Q: What does r2SCAN give for monoclinic Ge3Sn2SiN8 (Pm, No. 6)?
A: The mean atomic volume is 13.3 Å³/atom.

Q: What does r2SCAN give for a (11-20)-oriented surface of hexagonal SrPtAs (P63/mmc, No. 194) (thickness t = 10.7 Å)?
A: The vacuum work function is 3.72 eV.

Q: What does LDA give for C49 ZrSi2 (remark: doubtful: it includes the strain energy of another functional's geometry)?
A: The formation energy from the elements is -0.76 eV atom⁻¹.
When it is measured, the formation enthalpy is -159 kJ/mol (C49, 298 K).

Task: estimate the PBEsol+D3(BJ) result for a 2D sheet of 2H-SnS2 (1 ML).
Answer: conduction band minimum below the vacuum level 5.16 eV
Experimentally, SnS2 (P-3m1) has an electron affinity of 4.16 eV (single crystal, 300 K, slight surface contamination, possible band bending, XPS and IPES).

Task: estimate the PBE result for monoclinic Sc3B5As8 (Pm, No. 6).
Answer: near-Fermi-level density of states (DOS, window half-width ≈ 0.4 eV) 0.271 states/eV per atom

Task: estimate the optB86b-vdW result for a 2D sheet of trigonal Ga2TeSe (P-3m1, No. 164) (2 monolayers).
Answer: conduction band minimum below the vacuum level 4.51 eV

Q: What does PBE give for Sn substituting for Si (next to 3 Ge, 2 Si and 5 W) in orthorhombic W2GeSi3 (Fdd2, No. 43) (1 of 12 replaced)?
A: The near-Fermi-level density of states (DOS, window half-width ≈ 0.4 eV) is 0.171 states/eV per atom.

Task: estimate the PBEsol result for the (010) surface of Ge2BiSbTe5 (Cm) (12.3 Å film).
Answer: ionization energy 4.51 eV

Q: What does r2SCAN give for trigonal TiMoN2 (P3m1, No. 156)?
A: The near-Fermi-level density of states (DOS, window half-width ≈ 0.4 eV) is 0.492 states/eV per atom.

Q: What does PBE give for a (010)-oriented surface of monoclinic AlTaO4 (C2/c, No. 15) (thickness t = 10.0 Å)?
A: The conduction band minimum below the vacuum level is 3.81 eV.

Task: estimate the r2SCAN result for tetragonal TlGaSe2 (I4/mcm, No. 140).
Answer: direction-averaged hole mass mh (harmonic mean) 0.681 m0

Q: What does PBE give for a neutral Si vacancy (site 1 of 2) in ScSi2TaO8 (I-4m2) (36-atom cell)?
A: The mean outward relaxation of the nearest neighbours around the defect is -0.281 Å and the maximum displacement of a host atom from its unrelaxed position is 0.612 Å.